crystal	space group	system	functional	result	expt.
FeAl7Si8O28	P1	-	DFT (r2SCAN)	crystallographic density Dx 3.26 g/cm3; decomposition energy (negative if stable) 18 meV per atom; atomization energy per atom 6.38 eV per atom	-
Pd7Ca	Fm-3m	-	DFT (r2SCAN)	crystallographic density Dx 10.32 g/cm3; decomposition energy (negative if stable) 4 meV per atom; atomization energy per atom 4.13 eV per atom; density of states at the Fermi energy 1.44 per eV per atom	-
Sm2SrS2F4	I4/mmm	-	r2SCAN+rVV10	crystallographic density Dx 5.88 g/cm3; decomposition energy (negative if stable) 22 meV per atom	-
Bi2Pb4S7	R-3m	-	r2SCAN+rVV10	crystallographic density Dx 7.19 g/cm3; decomposition energy (negative if stable) 18 meV per atom; atomization energy per atom 3.57 eV per atom	-
PtCu6	R-3m	-	DFT (r2SCAN)	crystallographic density Dx 11.29 g/cm3; decomposition energy (negative if stable) 53 meV per atom; atomization energy per atom 4.19 eV per atom; density of states at the Fermi energy 0.29 per eV per atom	-
Sm2Au2Cd	P4/mbm	-	r2SCAN+rVV10	crystallographic density Dx 11.19 g/cm3; decomposition energy (negative if stable) 6 meV per atom; density of states at the Fermi energy 0.76 per eV per atom	-
Sc8Te3	C2/m	-	r2SCAN+rVV10	crystallographic density Dx 4.71 g/cm3; decomposition energy (negative if stable) -4 meV per atom; atomization energy per atom 4.53 eV per atom; density of states at the Fermi energy 0.69 per eV per atom	-
ZnCa7F16	Fm-3m	spin polarization neglected	PBE0	crystallographic density Dx 3.41 g/cm3	-
ZnBa2P2	Ibam	-	DFT (r2SCAN)	crystallographic density Dx 4.65 g/cm3; decomposition energy (negative if stable) -53 meV per atom; atomization energy per atom 3.57 eV per atom	-
Fe15Mn2Sm2	R-3m	-	DFT (r2SCAN)	crystallographic density Dx 7.68 g/cm3; decomposition energy (negative if stable) 63 meV per atom; density of states at the Fermi energy 0.80 per eV per atom	-
Pd2Sb	Cmc2_1	-	DFT (LDA)	crystallographic density Dx 11.09 g/cm3; decomposition energy (negative if stable) -3 meV per atom; density of states at the Fermi energy 0.23 per eV per atom	density 10.694 g/cm³ (naldrettite, calculated from X-ray cell)
iron platinum	R-3m	-	DFT (r2SCAN)	crystallographic density Dx 14.92 g/cm3; decomposition energy (negative if stable) 150 meV per atom; atomization energy per atom 5.36 eV per atom; density of states at the Fermi energy 0.76 per eV per atom	FePt (tetraferroplatinum, tetragonal, P4/mmm): density 15.16 g/cm³
Al4MnGd	Cmcm	-	DFT (r2SCAN)	crystallographic density Dx 4.87 g/cm3; decomposition energy (negative if stable) 91 meV per atom; atomization energy per atom 3.93 eV per atom; density of states at the Fermi energy 0.43 per eV per atom	-
Mg3Si2	P4/mbm	-	DFT (r2SCAN)	crystallographic density Dx 2.25 g/cm3; decomposition energy (negative if stable) 125 meV per atom; atomization energy per atom 2.95 eV per atom; density of states at the Fermi energy 0.23 per eV per atom	-
calcium metastannate	R-3	-	r2SCAN+rVV10	crystallographic density Dx 5.18 g/cm3; decomposition energy (negative if stable) 24 meV per atom; atomization energy per atom 5.40 eV per atom	CaSnO3 (perovskite type, Pnma): density 5.572 g/cm³ (X-ray cell volume)
barium zinc niobium oxide	P-3m1	-	DFT (r2SCAN)	crystallographic density Dx 6.50 g/cm3; decomposition energy (negative if stable) -24 meV per atom; atomization energy per atom 6.08 eV per atom	density 6.511 g/cm³ (1:2 ordered hexagonal perovskite, theoretical density from lattice parameters)
Pd2EuSi2	I4/mmm	-	DFT (r2SCAN)	crystallographic density Dx 7.86 g/cm3; decomposition energy (negative if stable) -45 meV per atom; atomization energy per atom 4.79 eV per atom; density of states at the Fermi energy 0.75 per eV per atom	-
NiTi2B2	Cmmm	-	DFT (r2SCAN)	crystallographic density Dx 5.59 g/cm3; decomposition energy (negative if stable) 24 meV per atom; atomization energy per atom 6.09 eV per atom; density of states at the Fermi energy 0.55 per eV per atom	-
Ni3Zn2SbO8	R-3m	-	DFT (r2SCAN)	crystallographic density Dx 6.20 g/cm3; decomposition energy (negative if stable) -22 meV per atom; atomization energy per atom 4.45 eV per atom; density of states at the Fermi energy 0.20 per eV per atom	-
PdLiTe	F-43m	-	DFT (r2SCAN)	crystallographic density Dx 6.73 g/cm3; decomposition energy (negative if stable) 60 meV per atom; atomization energy per atom 3.36 eV per atom; density of states at the Fermi energy 0.50 per eV per atom	-
Zn3Ni12Cr	P4/mmm	-	DFT (r2SCAN)	crystallographic density Dx 9.00 g/cm3; decomposition energy (negative if stable) 11 meV per atom; atomization energy per atom 4.07 eV per atom; density of states at the Fermi energy 0.78 per eV per atom	-
YBi7Ge8Te20	P3m1	-	r2SCAN+D4	crystallographic density Dx 6.79 g/cm3; decomposition energy (negative if stable) 49 meV per atom	-
Mg2CdZnS4	I-42m	-	DFT (r2SCAN)	crystallographic density Dx 3.29 g/cm3; decomposition energy (negative if stable) 20 meV per atom; atomization energy per atom 3.48 eV per atom	-
Fe2Hf3Si3	Cmcm	-	r2SCAN+rVV10	crystallographic density Dx 9.94 g/cm3; decomposition energy (negative if stable) 26 meV per atom; atomization energy per atom 6.27 eV per atom; density of states at the Fermi energy 0.42 per eV per atom	-